Simulation summary

bare CoSi2(111), ending in a Si-Co-Si trilayer, surface Si atom (bonded to 3 Co and 3 Si, and to Cl of the adsorbate; level with the adsorbate-free surface's top heavy atom; one of 2 alike) beside intact adsorbed AlMeCl2, coverage 0.91 per nm²; r2SCAN+rVV10 (remark: at best metastable, as a reacted form is lower); shortest bond length Si-Co: 2.25 Å; longest bond length Si-Co: 2.29 Å; shortest bond length Si-Si: 2.56 Å; longest bond length Si-Si: 2.61 Å; bond length Si-Cl (to the adsorbate): 2.31 Å
boron nitride (space group F-43m, No. 216), C incorporated on the N sublattice, overall spin moment 1 μB when the defect charge is 0, 0 μB when it is -1; DD-r2SCAN + one-dimensional multiphonon theory with HSE06 coupling (remark: from an extrapolated curve; near or past the s-wave limit, so it only shows fast capture; such values missed their lab check badly, and real capture can be far faster); direct multiphonon capture cross-section at 300 K (hole capture at charge -1): 2.2e-13 cm²